crystal	space group	method	result
Ba4Hf3TiO12 (barium hafnium titanium oxide)	Amm2, no. 38	r²SCAN	elastic modulus c11 324 GPa; elastic modulus c12 89.8 GPa; elastic modulus c13 90.3 GPa; elastic modulus c22 289 GPa; elastic modulus c23 86.5 GPa; elastic modulus c33 278 GPa
FeTiSbO6	P42nm	r2SCAN+U and HSE06	elastic modulus c11 275 GPa; elastic modulus c12 179 GPa; elastic modulus c13 154 GPa; elastic modulus c33 445 GPa; elastic modulus c44 111 GPa; elastic modulus c66 211 GPa